Calculated properties

| compound | system | functional | remark | binding energy of the Ru 3d5/2 photoemission line (zero at the Fermi level, calibrated using one measured line) [eV] | ruthenium 3d5/2 core-electron binding energy shift (ΔCEBE) from the same level in the substrate [eV] | Ru 3d5/2 core-level shift excluding final-state screening, relative to the same line of the substrate [eV] | final-state relaxation term in BE(Ru 3d5/2) − BE(substrate Ru 3d5/2) [eV] |
|---|---|---|---|---|---|---|---|
| (2×2)-O/Ru(0001) (0.25 ML, hcp hollow) | surface Ru atom (bonded to 9 Ru, and to O of the adsorbate; 1.1 Å below the adsorbate-free surface's top heavy atom) beside intact adsorbed AlMe2(OiPr), surface coverage 0.99 nm⁻² | r2SCAN ΔSCF on r2SCAN+rVV10 geometries | its lab check passed, but had no case like this | 279.75 | -0.24 | -0.18 | -0.06 |